NbSn2 intermetallic [Fddd, No. 70] was studied in HSE06 hybrid DFT, where its density of states within about 0.4 eV of the Fermi level equals 0.410 states/eV per atom.
Within MS1, a (110) slab of molybdenum ruthenium silicide (MoRu3Si2) (~8 Å thick, indexed on the ordered crystal's axes, outermost Ru replaced by Pt) is found to have a work function of 4.70 eV.
Within DFT-LDA, Ru6RhAl7 intermetallic [P4/mmm, No. 123] is found to have a density of states within about 0.4 eV of the Fermi level of 0.674 states/eV per atom.
A (100) slab of Sc2ZrIn intermetallic [I4/mmm, No. 139] (8.8 Å slab) was studied in r2SCAN meta-GGA, where its work function equals 3.46 eV.
Y8Zn2In intermetallic [C2/m, No. 12] was studied in PET-MAD-S 1.6 (machine-learned potential) (remark: without LO-TO splitting), where its top optical phonon equals 180 cm⁻¹.
The Mn_{Ta} defect in tantalum disilicide (TaSi2) [P3112, No. 151] (1/9 substitution) was studied in MACE-MPA-0 (machine-learned potential), where its substitution energy equals 1.06 eV.
The Cd_{Ag} defect in CaMgAgGa intermetallic [F-43m, No. 216] (1/8 substitution) was studied in HSE06 hybrid DFT, where its substitution energy equals -0.08 eV.
A (11-20) slab of zinc bismuth oxide (ZnBi2O6) [P-31m, No. 162] (10.9 Å slab) was studied in GGA-PBEsol, where its surface energy equals 0.85 J/m².
A (100) slab of La2AgGa2 intermetallic [P4/mbm, No. 127] (14.2 Å slab) was studied in r2SCAN meta-GGA, where its work function equals 3.05 eV.
Ta6FeIr intermetallic [Pm-3, No. 200] was studied in PET-OMat-S (machine-learned potential), where its Poisson's ratio (Hill average) equals 0.325, its longitudinal speed of sound in a polycrystal equals 4.470 km/s, its transverse speed of sound in a polycrystal equals 2.276 km/s and its elastic Debye temperature equals 295.8 K.
The Ti_{Nb} defect in Sc2NbZn intermetallic [P4/mmm, No. 123] (1/8 substitution) was studied in r2SCAN meta-GGA (remark: doubtful: the average over energy may be far from the value at the Fermi level itself, and can even change the other way), where its density of states within about 0.4 eV of the Fermi level equals 0.853 states/eV per atom.
Within HISS, a (10-10) slab of cadmium tin selenide (CdSn3Se4) [R-3m, No. 166] (4.8 Å slab) is found to have an ionization potential of 4.85 eV.
A (11-20) slab of zirconium molybdenum carbide (Zr2Mo2C3) [R3m, No. 160] (4.7 Å slab) was studied in r2SCAN meta-GGA, where its mean distance to the nearest neighbour equals 2.087 Å, its distance between the film's outermost nuclei equals 3.315 Å and its shortest distance between two atoms equals 2.010 Å.
Within HSE06 hybrid DFT, the I_{Te} defect (site 2 of 3) in Cd6SeTe5 [C2, No. 5] (1/15 substitution) is found to have a calculated widest gap near the Fermi level of 0.848 eV and a calculated gap between filled and empty levels of 0.000 eV.
Within GGA-PBEsol, a neutral Cu-on-In antisite in Pd4Cu3In2 [C2/m] (36-atom cell, from the pure elements) is found to have a defect formation energy of 1.18 eV.
A neutral S vacancy (next to 1 Cu, 1 Ga and 2 Mn) in CuMnGaS3 [P1] (36-atom cell) was studied in GGA-PBEsol, where its net spin moment of the cell equals 0.000 μB and its largest spin moment on one atom equals 3.988 μB.
MgGa6Al intermetallic [P4/mmm, No. 123] was studied in r2SCAN meta-GGA, where its energy of formation equals 0.05 eV per atom.
double perovskite Ca2CoO6Te(010) (5.6 Å slab) was studied in WC (remark: doubtful: it includes the strain energy of another functional's geometry), where its surface energy equals 0.99 J/m².
Ta2AuAl intermetallic [P4mm, No. 99] was studied in EAM (force field) (remark: doubtful: it relaxed to a cell whose proportions differ from the given one's by over 8%), where its elastic constant C11 equals 201.6 GPa, its elastic constant C12 equals 7.33 GPa, its elastic constant C13 equals 78.69 GPa, its elastic constant C33 equals 124.5 GPa and its elastic constant C44 equals 25.86 GPa.
Within WC, AgCd2Cu3Si2Te8 [C2, No. 5] (remark: doubtful: it includes the strain energy of another functional's geometry) is found to have an energy of mixing from Cu2CdSiTe4 and Ag2CdSiTe4 in the I-42m structure of 2.335 meV/atom.
Within HSE06 hybrid DFT, Pt7Cu2 [P-31m] is found to have a density of states within about 0.4 eV of the Fermi level of 0.684 states/eV per atom.
N substituting for S in Mn2GeS4 [I41/amd] (1 in 16) was studied in GGA-PBEsol, where its density of states within about 0.4 eV of the Fermi level equals 0.656 states/eV per atom, its spin polarisation near the Fermi level equals -41.01 %, its net spin moment of the cell equals 15.72 μB and its largest spin moment on one atom equals 2.096 μB.
Within GGA-PBEsol, Rh5CoAl4 [P4/mmm] is found to have an energy of formation of -0.83 eV per atom.
Within N12, a (110) slab of copper arsenide (Cu4As) [I4/m, No. 87] (8.2 Å slab) is found to have a density of states within about 0.2 eV of the Fermi level of 0.324 states/eV per atom.
Within HSE06+D3, a two-dimensional crystal of MoSeTe [Pnnm, No. 58] (1 monolayer) is found to have a calculated band gap of 1.84 eV.
Within HSE06 hybrid DFT, a (11-20) slab of nickel rhodium fluoride (NiRhF6) [P312, No. 149] (9.5 Å slab) is found to have an ionization potential of 8.98 eV.
A sheet of ZrSnTeS3 was studied in MS-B86bl (remark: doubtful), where its work function equals 5.47 eV.
CoPt5 intermetallic [Cmmm, No. 65] was studied in MACE-MPA-0 (machine-learned potential), where its energy of formation equals -0.05 eV per atom.
Within r2SCAN+rVV10, a neutral Ag vacancy in NiAgIn4 [P4/mmm] (24-atom cell, from the pure elements) is found to have a defect formation energy of 0.56 eV.
A (110) slab of TaPt2 intermetallic [I4/mmm, No. 139] (4.8 Å slab) was studied in AM05, where its density of states within about 0.2 eV of the Fermi level equals 0.666 states/eV per atom.
Rh2Co8Pt intermetallic [C2/m, No. 12] was studied in r2SCAN meta-GGA, where its density of states within about 0.4 eV of the Fermi level equals 0.830 states/eV per atom, its spin polarisation near the Fermi level equals -67.15 % and its largest spin moment on one atom equals 2.071 μB.
The Sb_{As} defect in ZrCuSiAs-type AsLaOZn (doped with 25% antimony) was studied in HSE06 hybrid DFT, where its lattice constant a equals 4.131 Å, its lattice constant c equals 9.265 Å, its mean distance from the doped site to its 4 nearest neighbours equals 2.705 Å and its change in volume per atom equals 3.293 %.